When a free-standing (101) slab of polar orthorhombic (Pca21) ZrO$_{2}$ with 8 cation layers (polar axis [001], HCl-covered surfaces (3 HCl/37 Å² each)) is calculated with r2SCAN+rVV10 (remark: not checked against measurements; it may have no barrier to the lower form; only metastable), the spacing between cation layers 7 and 8 (counted from the polarization's positive face) is 1.922 Å. When a free-standing rock-salt (Fm-3m) MgO(110) slab with 10 cation layers (2×2 slab, 2 NH replacing as many O per surface per 50 Å² cell) is calculated with r2SCAN+rVV10 (remark: not checked against measurements; sensitive to the arrangement of H), the spacing between cation layers 7 and 8 (counted from the face with the higher vacuum level) is 1.445 Å, the spacing between cation layers 8 and 9 (counted from the face with the higher vacuum level) is 1.573 Å and the spacing between cation layers 9 and 10 (counted from the face with the higher vacuum level) is 1.287 Å. We ran r2SCAN+rVV10 on a free-standing (101) slab of polar orthorhombic (Pca21) Hf$_{0.5}$Zr$_{0.5}$O$_{2}$ with 8 cation layers (c as the polar axis, Hf layers alternating with Zr layers, 37 Å² surface cell with 1 H⁺ bound to the negative side and 1 OH⁻ to the positive side) (remark: not checked against measurements) and found that its spacing between cation layers 7 and 8 (counted from the polarization's positive face) is 1.631 Å. We ran r2SCAN+rVV10 on a free-standing (0001) film of 10 cation layers cut from wurtzite (P63mc) AlN (2×2 cell, with 1 × (N³⁻ added on the positive face and N³⁻ taken off on the negative face) per 33 Å² cell) (remark: not checked against measurements) and found that its spacing between cation layers 7 and 8 (counted from the polarization's positive face) is 2.483 Å, its spacing between cation layers 8 and 9 (counted from the polarization's positive face) is 2.485 Å and its spacing between cation layers 9 and 10 (counted from the polarization's positive face) is 2.459 Å. We ran r2SCAN+rVV10 on a free-standing (101) slab of polar orthorhombic (Pca21) HfO$_{2}$ with 8 cation layers (polar axis along c, uptake of 3 HCl per face per 36 Å² cell, face polarity as cut) (remark: not checked against measurements; the film left that phase as it relaxed, and what it became depends on the search) and found that its spacing between cation layers 7 and 8 (counted from the polarization's positive face) is 1.934 Å. When free-standing wz-ZnO(0001) (bulk space group P6_3mc, thickness of 10 cation layers) (clean surface) is calculated with r2SCAN+rVV10 (remark: not checked against measurements; the relaxation didn't fully converge), the spacing between cation layers 7 and 8 (counted from the polarization's positive face) is 2.569 Å, the spacing between cation layers 8 and 9 (counted from the polarization's positive face) is 2.573 Å and the spacing between cation layers 9 and 10 (counted from the polarization's positive face) is 2.588 Å. We ran r2SCAN+rVV10 on a free-standing (11-20) film of 10 cation layers cut from wurtzite (P63mc) GaN (with 3 H2O taken up on each face per 29 Å² cell) (remark: not checked against measurements; some molecules are loosely bound and turn easily; sensitive to the arrangement of H) and found that its spacing between cation layers 7 and 8 (counted from the face with the higher vacuum level) is 1.603 Å, its spacing between cation layers 8 and 9 (counted from the face with the higher vacuum level) is 1.566 Å and its spacing between cation layers 9 and 10 (counted from the face with the higher vacuum level) is 1.635 Å.